Cu5RuAl6 (Cmmm); PET-OMat-S (machine-learned potential) (remark: without LO-TO splitting); highest Γ-point phonon frequency: 366 cm⁻¹
K2AgAuSe2 (P-6m2); hybrid DFT (HSE06) (remark: without LO-TO splitting); highest Γ-point phonon frequency: 159 cm⁻¹
NiAg6 (I4/mmm); EAM (force field) (remark: without LO-TO splitting); highest Γ-point phonon frequency: 204 cm⁻¹
IrGa2 (Fm-3m); PET-MAD-S 1.6 (machine-learned potential) (remark: without LO-TO splitting); highest Γ-point phonon frequency: 187 cm⁻¹
AuPd2AgSn2 (P3m1); hybrid DFT (HSE06) (remark: without LO-TO splitting); highest Γ-point phonon frequency: 154 cm⁻¹
CdRhTe (F-43m); SOGGA (remark: without LO-TO splitting); highest Γ-point phonon frequency: 160 cm⁻¹
B3AlNP3 (Amm2); SevenNet-0 (machine-learned potential) (remark: without LO-TO splitting); highest Γ-point phonon frequency: 794 cm⁻¹
HfSiSe (P4/nmm), +2% biaxial strain in the (100) plane; DFT (LDA) (remark: without LO-TO splitting); highest Γ-point phonon frequency: 329 cm⁻¹
Ag2ZnSnSe3Te (Cm); MACE-MPA-0+D3(BJ) (machine-learned potential) (remark: without LO-TO splitting); highest Γ-point phonon frequency: 205 cm⁻¹
Cd2Mg5S4Se3 (R3m); PET-MAD-S 1.6+D3(BJ) (machine-learned potential) (remark: without LO-TO splitting); highest Γ-point phonon frequency: 395 cm⁻¹
Zr8Pt4Zn3Hg (Immm); MACE-MPA-0 (machine-learned potential) (remark: without LO-TO splitting); highest Γ-point phonon frequency: 193 cm⁻¹
Co7Pb (I4/mmm); MACE-MPA-0 (machine-learned potential) (remark: without LO-TO splitting); highest Γ-point phonon frequency: 215 cm⁻¹
Mg2PbZnS4 (P3m1); DFT (PBEsol) (remark: without LO-TO splitting); highest Γ-point phonon frequency: 362 cm⁻¹
GeHfO3 (R3m); DFT (LDA) (remark: without LO-TO splitting); highest Γ-point phonon frequency: 679 cm⁻¹
RuCu3Al (I4mm); SevenNet-l3i5 (machine-learned potential) (remark: without LO-TO splitting); highest Γ-point phonon frequency: 296 cm⁻¹
C16H10ZnN4O2 (P-1), at 1 GPa; rVV10 (remark: without LO-TO splitting); highest Γ-point phonon frequency: 3135 cm⁻¹
MnNbZn4 (F-43m); PET-OMat-S (machine-learned potential) (remark: without LO-TO splitting); highest Γ-point phonon frequency: 334 cm⁻¹
BaIrRhO6 (P312); MACE-MPA-0 (machine-learned potential) (remark: without LO-TO splitting); highest Γ-point phonon frequency: 600 cm⁻¹
AgCuBi2O2Se2 (P-4m2); MACE-MPA-0 (machine-learned potential) (remark: without LO-TO splitting); highest Γ-point phonon frequency: 381 cm⁻¹
Hf3Ti2In3 (Immm); DFT (PBEsol) (remark: without LO-TO splitting); highest Γ-point phonon frequency: 240 cm⁻¹
BaCrF6 (Fm-3m); DFT (PBEsol) (remark: without LO-TO splitting); highest Γ-point phonon frequency: 624 cm⁻¹
ZrFe6P4 (P-6m2); SevenNet-0 (machine-learned potential) (remark: without LO-TO splitting); highest Γ-point phonon frequency: 341 cm⁻¹
AgCuIn (I4/mmm); DFT (PBEsol) (remark: without LO-TO splitting); highest Γ-point phonon frequency: 180 cm⁻¹
ordered HgSe0.8Te0.2 (Immm); PET-OMat-S (machine-learned potential) (remark: without LO-TO splitting); highest Γ-point phonon frequency: 131 cm⁻¹
BeMg3S4 (P-43m); PET-MAD-S 1.6 (machine-learned potential) (remark: without LO-TO splitting); highest Γ-point phonon frequency: 482 cm⁻¹
IrNiAg3Ru2 (Cm); SevenNet-l3i5 (machine-learned potential) (remark: without LO-TO splitting); highest Γ-point phonon frequency: 244 cm⁻¹
Mn3Co3Ni2 (Immm); DFT (r2SCAN) (remark: doubtful; without LO-TO splitting); highest Γ-point phonon frequency: 308 cm⁻¹
CuAuBiSn2 (P3m1); HISS (remark: without LO-TO splitting); highest Γ-point phonon frequency: 177 cm⁻¹
Sc4HfTaCo6 (I4/mmm); SevenNet-0 (machine-learned potential) (remark: without LO-TO splitting); highest Γ-point phonon frequency: 205 cm⁻¹
RuPdSb (F-43m); DFT (PBEsol) (remark: without LO-TO splitting); highest Γ-point phonon frequency: 230 cm⁻¹
TiPd7 (P-6m2); PET-OMat-S (machine-learned potential) (remark: without LO-TO splitting); highest Γ-point phonon frequency: 213 cm⁻¹
Hf2NbNi4Ge4 (Immm); MACE-MPA-0 (machine-learned potential) (remark: without LO-TO splitting); highest Γ-point phonon frequency: 282 cm⁻¹